Task: estimate the GGA-PBEsol result for α-Zr (P63/mmc) (at 8 GPa).
Answer: density of states N(E) averaged over approximately EF ± 0.2 eV 0.998 states/eV per atom, mean carrier speed at the Fermi energy 3.688 10⁵ m/s, orientationally averaged unscreened plasma frequency 4.670 eV, ωp (basal plane) 4.390 eV, free-carrier plasma energy in the c direction 5.184 eV and direction-averaged ρλ 10.56 10⁻¹⁶ Ω m²

Q: What does rSCAN give for cubic SrCaNb2O6 (Fm-3m)?
A: The density of states N(E) averaged over approximately EF ± 0.2 eV is 0.238 states/eV per atom.

Q: What does LAK give for monoclinic W2MoGeSi5 (Cm)?
A: The density of states N(E) averaged over approximately EF ± 0.2 eV is 0.068 states/eV per atom.

Task: estimate the GGA-PBE result for an ultrathin sheet of iron diiodide (FeI2).
Answer: density of states N(E) averaged over approximately EF ± 0.2 eV 1.089 states/eV per atom, spin polarization near the Fermi level -99.97 % and maximum spin magnetic moment on a single atom 3.455 μB

Q: What does GGA-PBE give for trigonal TaNbC2 (P-3m1)?
A: The density of states N(E) averaged over approximately EF ± 0.2 eV is 0.458 states/eV per atom, the mean carrier speed at the Fermi energy is 4.190 10⁵ m/s, the shear modulus (VRH average) is 165.5 GPa, the Young's modulus (Voigt–Reuss–Hill average) is 417.3 GPa, the elastic constant C11 is 503.8 GPa and the elastic constant C12 is 134.2 GPa.

Task: estimate the SCAN result for FeCo (Pm-3m) (on the lattice of TiCo) (remark: doubtful).
Answer: density of states N(E) averaged over approximately EF ± 0.2 eV 0.260 states/eV per atom, mean carrier speed at the Fermi energy 8.106 10⁵ m/s and spin polarization near the Fermi level 13.29 %

Task: estimate the GGA-PBEsol result for orthorhombic AuTe2I (Pmma) (+2.4% biaxial strain in the (001) plane) (remark: doubtful).
Answer: density of states N(E) averaged over approximately EF ± 0.2 eV 0.119 states/eV per atom

Task: estimate the r2SCAN+rVV10 result for orthorhombic GeSn2C2 (Imm2) (remark: doubtful: the average over energy may be far from the value at the Fermi level itself, and can even change the other way).
Answer: density of states N(E) averaged over approximately EF ± 0.2 eV 0.290 states/eV per atom

Q: What does r2SCAN+rVV10 give for orthorhombic IrMn (Cmmm) (remark: not the ground state)?
A: The density of states N(E) averaged over approximately EF ± 0.2 eV is 0.917 states/eV per atom, the mean carrier speed at the Fermi energy is 4.604 10⁵ m/s, the spin polarization near the Fermi level is 3.00 % and the maximum spin magnetic moment on a single atom is 3.759 μB.

Task: estimate the rSCAN result for rock-salt cadmium(II) telluride.
Answer: density of states N(E) averaged over approximately EF ± 0.2 eV 0.346 states/eV per atom and mean carrier speed at the Fermi energy 5.120 10⁵ m/s

Task: estimate the optB86b-vdW result for cubic palladium monoselenide (PdSe) (Fm-3m).
Answer: density of states N(E) averaged over approximately EF ± 0.2 eV 0.565 states/eV per atom and mean carrier speed at the Fermi energy 9.537 10⁵ m/s

Task: estimate the r2SCAN meta-GGA result for monoclinic RuNi3Ge2Si2 (Pm).
Answer: density of states N(E) averaged over approximately EF ± 0.2 eV 0.236 states/eV per atom

Q: What does DFT-LDA give for GaSb (I-4m2) (at 0.5 GPa)?
A: The density of states N(E) averaged over approximately EF ± 0.2 eV is 0.393 states/eV per atom and the mean carrier speed at the Fermi energy is 11.88 10⁵ m/s.

Q: What does optB88-vdW give for SrCu2As2 (P-3m1) (+1.2% biaxial strain in the (0001) plane)?
A: The density of states N(E) averaged over approximately EF ± 0.2 eV is 0.726 states/eV per atom.

Q: What does r2SCAN meta-GGA give for trigonal Ta2NbMoP4 (P3m1) (+1.5% biaxial strain in the (0001) plane)?
A: The density of states N(E) averaged over approximately EF ± 0.2 eV is 0.285 states/eV per atom, the ΔE vs. the undeformed cell is 6.274 meV atom⁻¹ and the average in-plane stress (tensile positive) is 4.554 GPa.

Task: estimate the GGA-PBEsol result for monoclinic Mo3Fe3AlGe (Pm) (+0.8% biaxial strain in the (010) plane).
Answer: density of states N(E) averaged over approximately EF ± 0.2 eV 0.800 states/eV per atom, spin polarization near the Fermi level -5.29 % and maximum spin magnetic moment on a single atom 2.195 μB

Task: estimate the WC result for L12 YIn3.
Answer: density of states N(E) averaged over approximately EF ± 0.2 eV 0.468 states/eV per atom

Q: What does GGA-PBEsol give for LaYAu2Bi4 (P4mm)?
A: The density of states N(E) averaged over approximately EF ± 0.2 eV is 0.408 states/eV per atom.

Task: estimate the GGA-PBEsol result for tetragonal RhCoAl2 (P4/mmm).
Answer: density of states N(E) averaged over approximately EF ± 0.2 eV 0.370 states/eV per atom, mean carrier speed at the Fermi energy 3.442 10⁵ m/s, spin polarization near the Fermi level 17.85 % and maximum spin magnetic moment on a single atom 0.214 μB

Task: estimate the GGA-PBE result for Cr3Si-type Mo3Pt (+1% biaxial strain in the (111) plane) (remark: doubtful: the average over energy may be far from the value at the Fermi level itself, and can even change the other way).
Answer: density of states N(E) averaged over approximately EF ± 0.2 eV 1.066 states/eV per atom

Task: estimate the LAK result for monoclinic TaNb3C4 (C2/m).
Answer: density of states N(E) averaged over approximately EF ± 0.2 eV 0.343 states/eV per atom

Q: What does RPBE give for orthorhombic Ge2SiC (Pmm2) (-1% uniaxial strain along [010])?
A: The density of states N(E) averaged over approximately EF ± 0.2 eV is 0.232 states/eV per atom and the mean carrier speed at the Fermi energy is 9.201 10⁵ m/s.

Task: estimate the DFT-LDA result for ZrNbGe2Si2 (C2).
Answer: density of states N(E) averaged over approximately EF ± 0.2 eV 0.255 states/eV per atom

Task: estimate the DFT-LDA result for hexagonal LaNiAl (P-62m) (on the lattice of LaNiZn).
Answer: density of states N(E) averaged over approximately EF ± 0.2 eV 0.833 states/eV per atom